{"compound": "ZnNbTa", "space_group": "P4/nmm", "method": "PET-MAD-S 1.6 (machine-learned potential)", "remark": "doubtful: the cell is unstable against strain in DFT", "C44 [GPa]": 16.52, "ν_VRH": 0.415, "longitudinal sound velocity vl (polycrystalline) [km/s]": 3.757, "polycrystalline shear wave velocity [km/s]": 1.432, "Debye temperature derived from elastic moduli [K]": 188.0}
{"compound": "RhIr2W", "space_group": "Cmcm", "method": "DFT-PBEsol", "volume per atom [Å3/atom]": 14}
{"compound": "PdZr2", "space_group": "I4/mcm", "method": "DFT-HSE06", "E_form [eV per atom]": -0.5}
{"compound": "GaInZn4O7", "space_group": "P6_3/mmc", "system": "+1% uniaxial deformation along [1-100]", "method": "DFT-PBEsol", "remark": "without LO-TO splitting", "maximum zone-center phonon frequency (no LO-TO splitting) [cm^-1]": 617}
{"compound": "PdMoZr2", "space_group": "P4/mmm", "method": "DFT-HSE06", "average DOS within approximately ±0.2 eV of the Fermi level [states/eV per atom]": 0.534, "⟨vF⟩ [10⁵ m/s]": 4.424}
{"compound": "Cu5Pt", "space_group": "P-62m", "method": "DFT-r2SCAN", "E_form [eV per atom]": -0.1}
{"compound": "HfNb3Ta4Ge4", "space_group": "Amm2", "method": "MACE-MPA-0 (machine-learned potential)", "max. Γ phonon freq. (computed cell) [cm^-1]": 247.5}
{"compound": "hcp Au", "space_group": "P63/mmc", "system": "+1% uniaxial strain along [11-20]", "method": "SevenNet-0 (machine-learned potential)", "lowest zone-centre optic mode frequency (negative when imaginary) [cm^-1]": 34.94}
{"compound": "Ba4Po3S", "space_group": "Pm-3m", "method": "DFT-r2SCAN", "hole effective mass mh* harmonically averaged over directions [m_0]": 0.372}
{"compound": "La2Y2O4TeSe", "space_group": "Amm2", "method": "DFT-PBEsol", "volume per atom [Å3/atom]": 19}
{"compound": "BSi2As", "space_group": "I-42d", "system": "-0.75% biaxial strain in the (001) plane", "method": "DFT-r2SCAN", "calculated Eg^dir [eV]": 0.271}
{"compound": "NbNiB4", "space_group": "Cmmm", "method": "DFT-PBEsol", "electron-phonon resistivity at 300 K [μΩ·cm]": 52}